third intermediate in the aqueous cleavage of the Si-O bond of SiF3-OSO2OH (a cluster model of SiO2 in sulfuric acid) by F⁻, 3 further explicit waters, etchant at 1 mol/L, associative path; at this point: adduct
functional: ωB97M-V/SMD//B3LYP-D4
Wiberg bond index of the Si–O bond to the leaving group: 0.37
partial charge on the central Si from IAO population analysis: 1.98 e
charge of the departing O atom in the intrinsic atomic orbital basis: -0.93 e

third intermediate in the aqueous cleavage of the Si-O bond of SiF3-OSi(OH)3 (a cluster model of SiO2) by F⁻ with NH4⁺, 3 further explicit waters, etchant at 1 mol/L, its parts already together, associative path; at this point: adduct
functional: ωB97M-V/SMD//B3LYP-D4
Wiberg bond index of the Si–O bond to the leaving group: 0.47
partial charge on the central Si from IAO population analysis: 1.95 e
charge of the departing O atom in the intrinsic atomic orbital basis: -0.98 e

first transition state in the aqueous cleavage of the Si-O bond of Si(CH3)(OH)2-OSiH3 (a cluster model of a low-k organosilicate) by water (helped by ethylenediamine), 3 further explicit waters, etchant at 1 mol/L, associative path; at this point: Si-O forms and 2 H transfers
functional: ωB97M-V/SMD//B3LYP-D4
Wiberg bond index of the Si–O bond to the leaving group: 0.59
partial charge on the central Si from IAO population analysis: 1.76 e
charge of the departing O atom in the intrinsic atomic orbital basis: -1.03 e
Wiberg index for the partially formed Si-O bond: 0.34

second transition state in the aqueous cleavage of the Si-O bond of Si(OH)2-O in the ring Si(OH)2O(SiH2O) (a cluster model of strained SiO2) by HF, 3 further explicit waters, etchant at 1 mol/L, associative path; at this point: Si-O breaks and H transfer
functional: ωB97M-V/SMD//B3LYP-D4
Wiberg bond index of the Si–O bond to the leaving group: 0.34
partial charge on the central Si from IAO population analysis: 1.93 e
charge of the departing O atom in the intrinsic atomic orbital basis: -0.97 e

second intermediate in the aqueous cleavage of the Si-O bond of Si(OSi(OH)3)(OH)2-OSi(OH)3 (a cluster model of SiO2) by water, 3 further explicit waters, in pure water, associative path; at this point: adduct
functional: ωB97M-V/SMD//B3LYP-D4
Wiberg bond index of the Si–O bond to the leaving group: 0.31
partial charge on the central Si from IAO population analysis: 1.89 e
charge of the departing O atom in the intrinsic atomic orbital basis: -0.85 e

the transition state in the aqueous cleavage of the Si-O bond of Si(OSiH3)2(OH)-OSiH3 (a cluster model of SiO2) by HCl, 3 further explicit waters, etchant at 1 mol/L, its parts already together, direct path with no adduct; at this point: Si-Cl forms, Si-O breaks and 2 H transfers
functional: ωB97M-V/SMD//B3LYP-D4
Wiberg bond index of the Si–O bond to the leaving group: 0.19
partial charge on the central Si from IAO population analysis: 1.76 e
charge of the departing O atom in the intrinsic atomic orbital basis: -0.87 e
Wiberg index for the partially formed Si-Cl bond: 0.69

the second transition state in the aqueous cleavage of the Si-O bond of Si(OSiH3)2(OH)-OSiH3 (a cluster model of SiO2) by HF, 3 further explicit waters, etchant at 1 mol/L, associative path; at this point: H transfer
functional: ωB97M-V/SMD//B3LYP-D4
Wiberg bond index of the Si–O bond to the leaving group: 0.43
partial charge on the central Si from IAO population analysis: 1.91 e
charge of the departing O atom in the intrinsic atomic orbital basis: -0.92 e

intermediate in the aqueous cleavage of the Si-O bond of SiF3-OSO2OH (a cluster model of SiO2 in sulfuric acid) by HF, 3 further explicit waters, etchant at 1 mol/L, associative path; at this point: adduct
functional: ωB97M-V/SMD//B3LYP-D4
Wiberg bond index of the Si–O bond to the leaving group: 0.61
partial charge on the central Si from IAO population analysis: 2.06 e
charge of the departing O atom in the intrinsic atomic orbital basis: -0.95 e